First-principles data

crystal & symmetry & system & functional & remark & result \\
\hline
ZnInAlTe₄ & I4̄ & - & r2SCAN & - & ordinary refractive index 2.833; refractive index for polarisation parallel to the c-axis 2.834 \\
Bi2CuPtO6 & P21/c & at 300 K & r2SCAN & - & force from third-order IFCs as % of that from second-order IFCs at classical thermal displacements 15; 4ph percentage of the scattering rate of heat-carrying modes 4; coherences' conductivity κ_C as a percentage of total lattice thermal conductivity 7 \\
GaAl₄P₅ & Imm2 & mobile holes (h⁺) & r2SCAN with spin–orbit coupling & - & thermoelectric power at 600 K and a carrier density of 1e+18 cm⁻³ 671 μV/K; thermoelectric power at 600 K and a carrier density of 1e+19 cm⁻³ 473 μV/K; thermoelectric power at 600 K and a carrier density of 1e+20 cm⁻³ 278 μV/K; thermoelectric power at 600 K and a carrier density of 1e+21 cm⁻³ 104 μV/K \\
Rb₂(OH)Br & P2₁/m & - & r2SCAN+rVV10 & - & mean Rb on-site force constant 38 N/m; mean O on-site force constant 303 N/m; mean H on-site force constant 274 N/m; mean Br on-site force constant 29 N/m \\
Ge2SiS6 & Ibam & - & r2SCAN with spin–orbit coupling & - & relaxation-time-normalized electrical conductivity of the undoped crystal parallel to the a axis at 900 K 3.5e-05 ×10¹⁸ per Ω m s; σ_bb/τ at zero doping and T = 900 K 9.1e-06 ×10¹⁸ per Ω m s; undoped conductivity σ along lattice vector c divided by scattering time τ at 900 K 7.9e-05 ×10¹⁸ per Ω m s \\
rock-salt indium nitride & Fm3̄m & - & HSE06 with spin–orbit coupling & - & Seebeck coefficient S of the undoped material at 600 K -387 μV/K; Seebeck coefficient S of the undoped material at 900 K -213 μV/K \\
Zr₂Ru₃Sb₂ & R3m & - & r2SCAN & - & ε(0) 44 \\
SrLa₃NiCoO₈ & Pm & - & r2SCAN+U & has imaginary modes; without LO-TO splitting & top zone-centre optical mode 680 cm^-1 \\